Simulation summary

SiO$_{2}$(101) (α-cristobalite, single SiOH: 4.9 nm⁻²), C atom (in C12H16HfN; bonded to 3 H and C; one of 2 alike) of the adsorbed product of the step O-Hf(MeCp)2(OMe)* + NH3 → O-Hf(MeCp)2(NH2)* + MeOH (earlier: Hf(MeCp)2Me(OMe) binds at O-H and loses Me as CH4), coverage 0.61 per nm²; HSE06 ΔSCF on r2SCAN+rVV10 geometries (remark: its lab check passed, but had no case like this; the product may have lower forms); C 1s core-level binding energy (CLBE, from the surface's pre-adsorption vacuum level, aligned to one measured peak): 290.83 eV
pristine RuAl(110), C atom (bonded to H, O and 2 C) of intact adsorbed AlMe2(OiPr), coverage 1.00 per nm²; r2SCAN ΔSCF on r2SCAN+rVV10 geometries (remark: its lab check passed, but had no case like this; at best metastable, as a reacted form is lower); C 1s binding energy (referenced to the Fermi level, calibrated to one measured line): 286.64 eV
uncovered (110) face of molybdenum, C atom (in CH3; bonded to 3 H, and to 3 Mo of the surface; one of 3 alike) of the adsorbed product of the step AlMe* → Al* + Me* (earlier: AlMe3 monomer dissociates at its bond to Me, then the fragment gives Me to the face), coverage 0.89 per nm²; r2SCAN ΔSCF on r2SCAN+rVV10 geometries (remark: its lab check passed, but had no case like this; the product may have lower forms); C 1s binding energy (referenced to the Fermi level, calibrated to one measured line): 284.25 eV
bare W(110), C atom (bonded to 2 H and 2 C; one of 2 alike) of intact adsorbed BuOH, coverage 0.88 per nm²; r2SCAN ΔSCF on r2SCAN+rVV10 geometries (remark: its lab check passed, but had no case like this); C 1s binding energy (referenced to the Fermi level, calibrated to one measured line): 285.05 eV
β-Si3N4(0001) with 6.0 NH2 and 6.0 NH per nm², C atom (bonded to 2 H, C and Zn; one of 2 alike) of intact adsorbed ZnEt2, coverage 0.67 per nm²; PBEsol ΔSCF on r2SCAN+rVV10 geometries (remark: its lab check passed, but had no case like this); C 1s core-level binding energy (CLBE, from the surface's pre-adsorption vacuum level, aligned to one measured peak): 287.37 eV
pristine AlN(10$\bar{1}$0), C atom (bonded to 3 H and Al, and to Al of the surface) of intact adsorbed AlMe3, coverage 1.08 per nm²; PBEsol ΔSCF on r2SCAN+rVV10 geometries (remark: its lab check passed, but had no case like this; at best metastable, as a reacted form is lower); C 1s core-level binding energy (CLBE, from the surface's pre-adsorption vacuum level, aligned to one measured peak): 288.89 eV
bare C54-TiSi2(001), C atom (bonded to 3 H and Al, and to Ti of the surface) of intact adsorbed AlMe2Cl, coverage 0.64 per nm²; r2SCAN ΔSCF on r2SCAN+rVV10 geometries (remark: its lab check passed, but had no case like this; the thin slab distorts; the surface is metastable, as it has a lower form; at best metastable, as a reacted form is lower); C 1s binding energy (referenced to the Fermi level, calibrated to one measured line): 284.15 eV
gaseous trimethyl(pyrrolidino)silane (SiMe3(NC4H8)), C atom (bonded to 2 H and 2 C; one of 2 alike), isolated molecule; HSE06 ΔSCF on r2SCAN+rVV10 geometries; E$_{B}$(C 1s) (E$_{vac}$ = 0, calibrated to one experimental line): 290.41 eV; C 1s core-level shift with respect to C bound to 4 H atoms in gaseous CH$_{4}$: -0.43 eV
bare Rh(111), C atom (bonded to O and 2 C, and to Rh of the surface; C-O 1.40 Å, C-C 1.44 to 1.51 Å, C-surface Rh 2.08 Å) of intact adsorbed hexafluoroacetylacetone (enol), coverage 1.01 per nm²; RPBE ΔSCF on r2SCAN+rVV10 geometries (remark: its lab check passed, but had no case like this); C 1s binding energy (referenced to the Fermi level, calibrated to one measured line): 285.91 eV
uncovered (111) face of iridium, C atom (bonded to 2 O and C, and to Ir of the surface) of intact adsorbed CF3COOH, coverage 0.98 per nm²; PBEsol ΔSCF on r2SCAN+rVV10 geometries (remark: its lab check passed, but had no case like this); C 1s binding energy (referenced to the Fermi level, calibrated to one measured line): 286.55 eV
uncovered (0001) face of ruthenium, C atom (in CH3Cl2Si; bonded to 3 H and Si) of reacted SiMeCl3 (split into CH3Cl2Si (on Ru) and Cl (on Ru)), coverage 0.99 per nm²; RPBE ΔSCF on r2SCAN+rVV10 geometries (remark: its lab check passed, but had no case like this; other products may be lower); C 1s binding energy (referenced to the Fermi level, calibrated to one measured line): 284.04 eV
bare, unpassivated NiSi(010) (space group No. 62, Pnma setting, b shortest), C atom (bonded to 3 H, and to Ni of the surface) of intact adsorbed InMe3, coverage 0.89 per nm²; RPBE ΔSCF on r2SCAN+rVV10 geometries (remark: its lab check passed, but had no case like this; the thin slab distorts; the surface is metastable, as it has a lower form; partly dissociated, with a bond stretched by over 18%; at best metastable, as a reacted form is lower); C 1s binding energy (referenced to the Fermi level, calibrated to one measured line): 283.13 eV
hydroxylated ($\bar{1}$11) surface of monoclinic HfO$_{2}$ with 2.3 terminal and 2.3 bridging OH groups per nm², C atom (in C2H5S; bonded to 2 H, C and S) of the adsorbed product of the step OH* + EtSH → SEt* + H2O, coverage 0.76 per nm²; PBEsol ΔSCF on r2SCAN+rVV10 geometries (remark: its lab check passed, but had no case like this; the product may have lower forms); C 1s core-level binding energy (CLBE, from the surface's pre-adsorption vacuum level, aligned to one measured peak): 289.71 eV
hydroxylated α-Al$_{2}$O$_{3}$(0001) surface with 15.3 bridging OH groups per nm², C atom (in C13H17HfO; bonded to H and 2 C; one of 3 alike) of the adsorbed product of the step O-H* + Hf(MeCp)2Me(OMe) → O-Hf(MeCp)2(OMe)* + CH4, coverage 0.73 per nm²; HSE06 ΔSCF on r2SCAN+rVV10 geometries (remark: its lab check passed, but had no case like this; the product may have lower forms); C 1s core-level binding energy (CLBE, from the surface's pre-adsorption vacuum level, aligned to one measured peak): 287.16 eV
H:Si$_{0.5}$Ge$_{0.5}$(100)-(2×1) with both atoms of every dimer singly H-terminated, C atom (in CH3; bonded to 3 H, and to Si of the surface; one of 2 alike) of reacted InMe3 (split into CH3In (on Ge) and 2 × CH3 (on Si)), coverage 0.82 per nm²; PBEsol ΔSCF on r2SCAN+rVV10 geometries (remark: its lab check passed, but had no case like this; one random arrangement of the alloy; other products may be lower); C 1s core-level binding energy (CLBE, from the surface's pre-adsorption vacuum level, aligned to one measured peak): 289.01 eV
Cl–Si(100)(2×1) with one Si–Cl bond per dimer atom, C atom (in C2H4O; bonded to H, O and C, and to Si of the surface) of reacted MeCHO (inserted into a surface Si-Si bond), coverage 0.85 per nm²; PBEsol ΔSCF on r2SCAN+rVV10 geometries (remark: other products may be lower); C 1s core-level binding energy (CLBE, from the surface's pre-adsorption vacuum level, aligned to one measured peak): 290.92 eV
hydroxyl-covered wurtzite-type ZnO(0001) bearing 5.6 bridge-bonded OH groups per square nanometer, C atom (bonded to 3 H and O) of intact adsorbed MeOH, coverage 0.92 per nm²; PBEsol ΔSCF on r2SCAN+rVV10 geometries (remark: the slab has an unscreened polarization field; the slab's own field lowers the top's lines by roughly 0.2 eV against the substrate's; a bond of the surface opens); C 1s core-level binding energy (CLBE, from the surface's pre-adsorption vacuum level, aligned to one measured peak): 290.12 eV
bare cubic TaN(100), distorted, C atom (bonded to 3 H and N; one of 6 alike) of intact adsorbed HfCp(NMe2)3, coverage 0.65 per nm²; PBEsol ΔSCF on r2SCAN+rVV10 geometries (remark: its lab check passed, but had no case like this; the thin slab distorts; the surface is metastable, as it has a lower form; the slab is probably too thin, so it may be 0.4 eV off; a bond of the surface opens); C 1s binding energy (referenced to the Fermi level, calibrated to one measured line): 285.98 eV
clean (100) surface of germanium with p(2×2) ordering of buckled dimers, C atom (bonded to 3 H and C) of intact adsorbed EtSH, coverage 0.78 per nm²; PBEsol ΔSCF on r2SCAN+rVV10 geometries (remark: its lab check passed, but had no case like this); C 1s core-level binding energy (CLBE, from the surface's pre-adsorption vacuum level, aligned to one measured peak): 290.17 eV
gaseous butanal, C atom (bonded to 3 H and C), isolated molecule; RPBE ΔSCF on r2SCAN+rVV10 geometries; E$_{B}$(C 1s) (E$_{vac}$ = 0, calibrated to one experimental line): 290.75 eV; C 1s core-level shift with respect to C bound to 4 H atoms in gaseous CH$_{4}$: -0.09 eV
pristine CoSi$_{2}$(111) terminated by a complete Si–Co–Si triple layer, C atom (in CF2; bonded to 2 F, and to Si and Co of the surface) of reacted CF3 (split into CF2 (on Co and Si) and F (on Si)), coverage 0.91 per nm²; r2SCAN ΔSCF on r2SCAN+rVV10 geometries (remark: its lab check passed, but had no case like this; other products may be lower); C 1s binding energy (referenced to the Fermi level, calibrated to one measured line): 286.54 eV
gaseous trimethoxy(propyl)silane (Si(nPr)(OMe)3), C atom (bonded to 3 H and O; one of 3 alike), isolated molecule; PBEsol ΔSCF on r2SCAN+rVV10 geometries; E$_{B}$(C 1s) (E$_{vac}$ = 0, calibrated to one experimental line): 292.05 eV; C 1s core-level shift with respect to C bound to 4 H atoms in gaseous CH$_{4}$: 1.21 eV
monoclinic ZrO$_{2}$($\bar{1}$11) hydroxylated to 4.5 bridged OH groups/nm², C atom (in C3H7Cl2Si; bonded to 3 H and C) of reacted Si(nPr)Cl3 (split into C3H7Cl2Si (on O and Zr) and Cl (on Zr)), coverage 0.75 per nm²; r2SCAN ΔSCF on r2SCAN+rVV10 geometries (remark: its lab check passed, but had no case like this; other products may be lower); C 1s core-level binding energy (CLBE, from the surface's pre-adsorption vacuum level, aligned to one measured peak): 289.18 eV
adsorbate-free In$_{2}$O$_{3}$(111) in the bixbyite structure, C atom (in C5H7O2; bonded to 3 H and C; one of 2 alike) of reacted acetylacetone (enol) (split into C5H7O2 (on In) and H (on O)), coverage 0.56 per nm²; r2SCAN ΔSCF on r2SCAN+rVV10 geometries (remark: other products may be lower); C 1s core-level binding energy (CLBE, from the surface's pre-adsorption vacuum level, aligned to one measured peak): 290.27 eV